the (001) tetragonal Gd5In3O surface (No. 140) (a half-occupied layer of Gd termination above InO) was studied in r²SCAN, where its work function equals 2.48 eV.

the (110) cubic Mn3InC surface (No. 221) (2 Mn termination above MnInC) was studied in r²SCAN, where its work function equals 3.65 eV.